PBEsol predicts that Pt3AgRu4 (P2/m) (on the lattice of Pt3AgCu4) has a DOS near E_F (about ±0.2 eV) of 1.062 states/eV per atom.
SCAN+rVV10 predicts that Cd2GeSiP4 (I-4) has an average electron effective mass of 0.25 mₑ.